tetragonal HfMoN (001) in P4/nmm, #129 / the study of adsorption in HSE06+D4 (starting from r²SCAN's structures) / adsorption energy of OH by HSE06+D4: -0.79 eV
triclinic Ba3Bi2RuO9 (01-1) in P-1, #2 / the study of adsorption in HSE06+D4 (starting from r²SCAN's structures) / adsorption energy of OH by HSE06+D4: 0.794 eV
orthorhombic ZnSiO3 (zinc metasilicate) in Cmme, #67, (010) face / the study of adsorption in HSE06+D4 (starting from r²SCAN's structures) / adsorption energy of OH by HSE06+D4: 2.26 eV
TaNbO4 in C2/m, (001) surface / the study of adsorption in HSE06+D4 (starting from r²SCAN's structures) / adsorption energy of OH by HSE06+D4: -1.08 eV